Simulation summary

formula & symmetry & system & theory & remark & result \\
\hline
Co & P63/mmc & interstitial F, ferromagnetic, most stable site, F next to 6 Co & RPBE & rough, from a coarse k-mesh & V_rel 14.8 Å^3 \\
zincblende GaAs & F-43m & defect pair of a C-on-As substitution and a Si-on-Ga substitution, lowest-energy configuration for each charge state & r2SCAN meta-GGA & - & defect relaxation volume for q = 0 -32.3 Å^3; strain derivative of the formation energy in charge state 0 under tensile biaxial strain in the (001) plane 167 meV/%; strain sensitivity of the defect formation energy under [110] uniaxial tensile stress, signed minimum over orientations (q = 0) 77 meV/%; dE_f/dε for uniaxial stress ∥ [110] (ε > 0 in tension, q = 0, max. over orientations) 87 meV/% \\
Si2N2O & Cmc21 & defect pair of a B-on-Si substitution and a N-on-O antisite defect, lowest-energy configuration for each charge state & r2SCAN meta-GGA & not checked against measurements & trace of the relaxation volume tensor for q = +1, EF at the VBM -2.9 Å^3; relaxation volume (charge state +1, electron reservoir at the CBM) 7.7 Å^3 \\
m-HfO2 & - & defect pair of a S-on-O substitution and an interstitial H atom, lowest-energy configuration for each charge state & HSE06 hybrid DFT & not checked against measurements & trace of the relaxation volume tensor for q = -1, EF at the VBM 6.3 Å^3; relaxation volume (charge state -1, electron reservoir at the CBM) 6.2 Å^3; biaxial strain coefficient of the formation energy ((001) plane, tensile strain positive) in charge state -1, Fermi energy at the valence-band maximum -313 meV/%; slope of defect formation energy vs. tensile strain, uniaxial stress along [100], charge -1, Fermi level at the valence band edge -92 meV/% \\
4H-SiC & - & defect pair of a Cl-on-C substitution and a P-on-Si substitution, lowest-energy configuration for each charge state & HSE06 hybrid DFT & not checked against measurements & trace of the relaxation volume tensor for q = +1, EF at the VBM 11.3 Å^3; relaxation volume (charge state +1, electron reservoir at the CBM) 11.7 Å^3; biaxial strain coefficient of the formation energy ((001) plane, tensile strain positive) in charge state +1, Fermi energy at the valence-band maximum -259 meV/%; minimum ∂E_form/∂ε over orientations, uniaxial tension along [100] with lateral relaxation, charge state +1, Fermi level at Ev -111 meV/%; max ∂E_form/∂ε for [100] uniaxial stress, tension positive, maximum taken over orientations, charge state q = +1, εF = VBM -86 meV/% \\
Ta5N6 & P63/mcm & bound C–vacancy pair, with the vacancy on the Ta site,, the lowest of the inequivalent Ta sites, C next to 1 N, host N/Ta displaced off the lattice sites & r2SCAN meta-GGA & the real crystal is probably full of vacancies, unlike this ideal one; rough, from a coarse k-mesh & V_rel 5.8 Å^3 \\
wurtzite ZnO & - & defect pair of an Al-on-Zn substitution and a Cu-on-Zn substitution, lowest-energy configuration for each charge state & HSE06 hybrid DFT & not checked against measurements & trace of the relaxation volume tensor for q = +1, EF at the VBM -2.5 Å^3; relaxation volume (charge state +1, electron reservoir at the CBM) 0.1 Å^3; biaxial strain coefficient of the formation energy ((001) plane, tensile strain positive) in charge state +1, Fermi energy at the valence-band maximum -6 meV/%; minimum ∂E_form/∂ε over orientations, uniaxial tension along [100] with lateral relaxation, charge state +1, Fermi level at Ev -17 meV/%; max ∂E_form/∂ε for [100] uniaxial stress, tension positive, maximum taken over orientations, charge state q = +1, εF = VBM 6 meV/% \\
alpha-Al2O3 & R-3c & Cl on O's site next to Zr on Al's site, in its lowest form at each charge & r2SCAN meta-GGA & the spin is unsure; not checked against measurements & defect relaxation volume for q = 0 24.6 Å^3 \\
rocksalt ZrN & - & defect pair of an Ag-on-Zr substitution and a Zr vacancy, lowest-energy structure on the migration pathway & GGA-PBEsol & a rival form or path lies close; not checked against measurements & V_rel -1.2 Å^3 \\
hafnon (HfSiO4) & - & interstitial Zn atom, lowest-energy structure on the migration pathway & r2SCAN meta-GGA & not checked against measurements & defect relaxation volume for q = 0 12.7 Å^3 \\
ordered Hf0.5Zr0.5O2 & Pc & defect pair of a Ga-on-Hf substitution and an Y-on-Zr substitution, chemically ordered alloy, most stable configuration at every charge state & DD-r²SCAN & not checked against measurements & defect relaxation volume for q = 0 8.3 Å^3; strain derivative of the formation energy in charge state 0 under tensile biaxial strain in the (001) plane -119 meV/%; strain coefficient of the formation energy for uniaxial stress along [100], tension positive, charge state q = 0 12 meV/% \\
low quartz (SiO2) & - & defect pair of a B-on-Si substitution and an interstitial K atom, lowest-energy configuration for each charge state & HSE06 hybrid DFT & depends on the cell's size; not checked against measurements & defect relaxation volume for q = 0 24.1 Å^3; strain derivative of the formation energy in charge state 0 under tensile biaxial strain in the (001) plane -114 meV/%; strain sensitivity of the defect formation energy under [100] uniaxial tensile stress, signed minimum over orientations (q = 0) -86 meV/%; dE_f/dε for uniaxial stress ∥ [100] (ε > 0 in tension, q = 0, max. over orientations) -5 meV/% \\
wurtzite AlN & P63mc & Be on Al's site next to a vacancy of Al, in its lowest form at each charge & HSE06 hybrid DFT & the spin is unsure; not checked against measurements & defect relaxation volume for q = 0 2.0 Å^3; strain derivative of the formation energy in charge state 0 under tensile biaxial strain in the (001) plane -5 meV/%; strain sensitivity of the defect formation energy under [100] uniaxial tensile stress, signed minimum over orientations (q = 0) -3 meV/%; dE_f/dε for uniaxial stress ∥ [100] (ε > 0 in tension, q = 0, max. over orientations) 0 meV/% \\
bixbyite In2O3 & Ia-3 & defect pair of a Zn-on-In substitution and an In vacancy, lowest-energy configuration for each charge state & HSE06 hybrid DFT & not checked against measurements & trace of the relaxation volume tensor for q = -1, EF at the VBM -0.9 Å^3; relaxation volume (charge state -1, electron reservoir at the CBM) -6.8 Å^3 \\
argutite (GeO2) & - & defect pair of a Cl-on-O substitution and an O vacancy, lowest-energy structure on the migration pathway & HSE06 hybrid DFT & the pair may not be bound; a rival form or path lies close; not checked against measurements & trace of the relaxation volume tensor for q = +3, EF at the VBM 16.4 Å^3; relaxation volume (charge state +3, electron reservoir at the CBM) 41.8 Å^3 \\
rocksalt MgO & - & defect pair of a Ti-on-Mg substitution and an interstitial H atom, lowest-energy configuration for each charge state & HSE06 hybrid DFT & not checked against measurements & defect relaxation volume for q = 0 8.0 Å^3 \\